First-principles data

## TlSe-type InGaTe2 [I4/mcm], Hf substituting for In, 1 in 8
r²SCAN results
remark: doubtful: the cell's symmetry or starting geometry may have kept it from a lower structure
average distance from the impurity site to the 10 nearest atoms: 3.311 Å
relative variation of the volume per atom: -4.936 %